Computed values

## SrCu2O2 (I41/amd), N substituting for O, 25% N
DFT-PBE results
lattice constant a: 5.554 Å
lattice constant c: 9.880 Å
mean distance from the doped site to its 2 nearest neighbours: 1.808 Å

## alpha-Al2S3
DFT-PBE results
lattice constant a: 6.625 Å
lattice constant c: 17.32 Å
lab value: a = 6.42, c = 17.83 Å (hexagonal)

## calcite-type FeCO3, nitrogen on the oxygen site, 4.17% N-doped
DFT-PBEsol results
lattice constant a: 4.666 Å
lattice constant c: 14.90 Å
mean distance from the doped site to its nearest neighbour: 1.301 Å
change in volume per atom: -0.178 %

## monoclinic Al2In2N3As (Cm, no. 8)
DFT-PBEsol results
lattice constant a: 11.29 Å
lattice constant b: 3.520 Å
lattice constant c: 6.218 Å
density: 5.440 g/cm³
mean distance to the nearest neighbour: 2.027 Å
β of the conventional cell: 98.14 °

## C14 Os2Y (P6_3/mmc, no. 194), hafnium on the yttrium site, 1/12 substitution
DFT-PBEsol results
lattice constant a: 5.242 Å
lattice constant c: 8.785 Å
mean distance from the doped site to its 16 nearest neighbours: 3.103 Å
change in volume per atom: -0.570 %

## orthorhombic ordered Ge0.5Si0.5O2 (C222_1, no. 20)
DFT-PBEsol results
lattice constant a: 7.075 Å
lattice constant b: 7.080 Å
lattice constant c: 7.013 Å

## tetragonal ordered KCl0.5Br0.5 (P4/mmm, no. 123)
DFT-PBE results
lattice constant a: 4.636 Å
lattice constant c: 6.556 Å
density: 2.281 g/cm³
mean distance to the nearest neighbour: 3.278 Å
shortest distance between two atoms: 3.278 Å

## Ruddlesden–Popper V2Sr3O7, nitrogen on the oxygen site (site 3 of 3), 7.14% N-doped
DFT-PBEsol results
lattice constant a: 3.796 Å
lattice constant c: 20.23 Å
mean distance from the doped site to its 2 nearest neighbours: 1.842 Å
change in volume per atom: 0.221 %

## NbW2MoS8 (Pmm2)
PBE+D3(BJ) results
lattice constant a: 3.192 Å
lattice constant b: 11.95 Å
lattice constant c: 5.530 Å

## rhombohedral ordered In0.5Ga0.5Te (R-3m, no. 166)
DFT-PBEsol results
lattice constant a: 4.218 Å
lattice constant c: 20.88 Å
density: 6.809 g/cm³
mean distance to the nearest neighbour: 2.969 Å
shortest distance between two atoms: 2.944 Å

## monoclinic ordered Cd0.25Hg0.25Zn0.5Se0.5S0.5 (Pm, no. 6), indium on the mercury site, 1/4 substitution
DFT-PBEsol results
lattice constant a: 7.012 Å
lattice constant b: 4.045 Å
lattice constant c: 7.089 Å
mean distance from the doped site to its 4 nearest neighbours: 2.580 Å
change in volume per atom: 0.876 %

## GaBAs2 (P-4m2), Si substituting for Ga, 10% Si
DFT-PBE results
lattice constant a: 3.700 Å
lattice constant c: 5.423 Å
mean distance from the doped site to its 4 nearest neighbours: 2.383 Å
change in volume per atom: -0.192 %